CaRuRhSi2 (space group I-4m2, No. 119) was studied in DFT-r2SCAN, where its mean atoms-in-molecules (AIM) basin volume for Ca equals 12.8 Å³, its mean atoms-in-molecules (AIM) basin volume for Ru equals 20.4 Å³, its mean atoms-in-molecules (AIM) basin volume for Rh equals 20.3 Å³ and its mean atoms-in-molecules (AIM) basin volume for Si equals 15.1 Å³.
Within DFT-r2SCAN, MoFe2ZnN (space group P4/mmm, No. 123) is found to have a N quadrupolar coupling constant CQ (absolute value) of 1.32 MHz and a frequency of the uppermost N NQR line of 0.994 MHz.
Within r2SCAN+U+rVV10, CrIrCl6 (space group C2, No. 5) is found to have a me* (3° from [101]) of 2.4 mₑ, an electron effective mass along the b axis of 10 mₑ and a me* (4° from [10−1]) of 25 mₑ.
Within r2SCAN shifted to the HSE06 gap, SbAsO4 (space group C2/c, No. 15) is found to have a refractive index n (λ → ∞) of 2.06, an optical permittivity ε_opt of 4.26, a refractive index at a wavelength of 589 nm of 2.12, a zero-frequency electronic birefringence Δn(0) of 0.181, a birefringence (λ = 589 nm) of 0.201 and a νd of 28.
LiPbNpBr6 (space group P-31c) was studied in r2SCAN+rVV10 shifted to the HSE06 gap, where its refractive index n (λ → ∞) equals 1.95, its optical permittivity ε_opt equals 3.80, its refractive index at a wavelength of 589 nm equals 2.00, its zero-frequency electronic birefringence Δn(0) equals 0.040, its birefringence (λ = 589 nm) equals 0.049 and its νd equals 23.
La2Mn3FeSi4 (space group P-4m2, No. 115) was studied in DFT-r2SCAN, where its average La Bader charge equals 1.47 e, its average Mn Bader charge equals 0.38 e, its average Fe Bader charge equals -0.21 e and its average Si Bader charge equals -0.97 e.
Within DFT-r2SCAN, NaBiWO4(SeO4) (space group I-4, No. 82) is found to have a second-order elastic constant C16 of 14.1 GPa.
Within DFT-r2SCAN, Sc2Ru5GaSi2 (space group P4/mbm, No. 127) is found to have a minimum ruthenium–silicon bond distance d_min of 2.33 Å, a minimum ruthenium–gallium bond distance d_min of 2.61 Å and a minimum scandium–silicon bond distance d_min of 2.72 Å.
Within r2SCAN+rVV10, RbPaSe2Cl (space group P21/m) is found to have an average Rb Bader charge of 0.84 e, an average Pa Bader charge of 2.18 e, an average Se Bader charge of -1.15 e and an average Cl Bader charge of -0.72 e.
Within DFT-r2SCAN, Sc6C2OS3 (space group C2/m, No. 12) is found to have a perceptual lightness L* of 59, an a* coordinate in CIELAB color space of -11, a yellowness (b*) of -5 and a C* of 12.
C7H5N5 (space group P21/m, No. 11) was studied in DFT-HSE06, where its calculated direct gap Eg^dir equals 4.48 eV and its calculated band gap in the presence of spin-orbit coupling equals 4.33 eV.
Within DFT-r2SCAN, V12IrSi3 (space group Pmmm, No. 47) is found to have an average V Bader charge of 0.57 e, an average Ir Bader charge of -2.39 e and an average Si Bader charge of -1.47 e.
Within DFT-r2SCAN, Ba3Sc2AmO9 (space group P-3m1, No. 164) is found to have a modulus of the Am atomic spin moment with SO coupling of 2.90 Bohr magnetons.
δ-Sb2Te was studied in r2SCAN+rVV10, where its perceptual lightness L* equals 88, its a* coordinate in CIELAB color space equals 1, its yellowness (b*) equals -3 and its C* equals 3.
Within DFT-r2SCAN, YTi2Pd9 (space group P4/mmm) is found to have an interband contribution to ε2 at 0.5 eV of 4.8, an interband contribution to ε2 at 0.75 eV of 5.3, an interband contribution to ε2 at 1 eV of 17, an interband contribution to ε2 at 1.25 eV of 27, an interband contribution to ε2 at 1.5 eV of 44 and an interband contribution to ε2 at 2 eV of 42.
Within r2SCAN+rVV10, Ce2GeAt2 (space group P-3m1, No. 164) is found to have an in-plane (ab) electron effective mass of 0.36 mₑ and an electron m* (∥ c) of 1.6 mₑ.
Within r2SCAN+rVV10, C10H15N3O5 (space group P21, No. 4) is found to have an atomic volume of 8.3 Å3/atom.
Within r2SCAN+U, SrCa7Mn6Ti2O23 (space group P1) is found to have a K0 of 169 GPa.
Ba4CaMn2MoO12 (space group R3m, No. 160) was studied in r2SCAN+U, where its K0 equals 101 GPa.
Within DFT-r2SCAN, Sc2Ir5InB2 (space group P4/mbm, No. 127) is found to have an average Sc Bader charge of 1.70 e, an average Ir Bader charge of -0.87 e, an average In Bader charge of 0.71 e and an average B Bader charge of 0.11 e.
Within DFT-r2SCAN, CuZn11Mo12O48 (space group P1, No. 1) is found to have a net magnetic moment μ of 0.01 μB per atom.
cubic SrTaO3 was studied in DFT-r2SCAN, where its wavelength of the reflectance dip equals 420 nm and its reflectance at the dip equals 1 %.
Within DFT-r2SCAN, CaCu3S3 (space group R-3, No. 148) is found to have an interband contribution to ε2 at 3 eV of 0.47 and an interband contribution to ε2 at 5 eV of 5.2.
Within DFT-r2SCAN, La4PdIn (space group F-43m, No. 216) is found to have a number of interstitial electrons per formula unit of 0.03.
Within DFT-r2SCAN, TaNb12Au3 (space group Pmmm, No. 47) is found to have a plasma frequency ωp of 2.35 eV, a √⟨v_F²⟩ of 1.94 ×10⁵ m/s, a product of electrical resistivity ρ and carrier mean free path λ of 19.5 ×10⁻¹⁶ Ω m², a minimum plasma frequency of 2.16 eV, a largest principal value of ωp of 2.63 eV and a ρλ product along the best axis of 16.8 ×10⁻¹⁶ Ω m².
Within DFT-r2SCAN, Y4InN3 (space group P63/mmc) is found to have a N_4d(EF) of Y in states/(eV·Y atom) of 0.33, a N_5s(EF) of In in states/(eV·In atom) of 0.044, a N_5p(EF) of In in states/(eV·In atom) of 0.32 and a N_2p(EF) of N in states/(eV·N atom) of 0.025.
K2AgNbS4 (space group Fddd, No. 70) was studied in r2SCAN+rVV10, where its E_form equals -1.12 eV/atom.
Within r2SCAN+rVV10, Na3CeTh2Te6 (space group C2/m, No. 12) is found to have an electronic DOS at the Fermi energy of 0.71 per eV per atom.
Within r2SCAN+rVV10, Rb7O2BrCl2 (space group Imm2, No. 44) is found to have an average Rb Bader charge of 0.80 e, an average O Bader charge of -1.51 e, an average Br Bader charge of -0.84 e and an average Cl Bader charge of -0.86 e.
LaMoBO6 (space group P21, No. 4) was studied in DFT-r2SCAN, where its La 5d PDOS per atom integrated over occupied states equals 1.0, its centre of gravity of the occupied La 5d states with respect to the top of the valence band equals -2.66 eV, its La 4f PDOS per atom integrated over occupied states equals 0.2, its centre of gravity of the occupied La 4f states with respect to the top of the valence band equals -1.66 eV, its Mo 4d PDOS per atom integrated over occupied states equals 3.4 and its centre of gravity of the occupied Mo 4d states with respect to the top of the valence band equals -3.59 eV.
Within DFT-r2SCAN, Pd12Cu3Au (space group P4/mmm, No. 123) is found to have an average imaginary part of the interband relative permittivity (800–2500 nm) of 36.
CrMnFe (space group P-3m1) was studied in DFT-r2SCAN, where its electronic DOS at the Fermi energy equals 0.97 per eV per atom.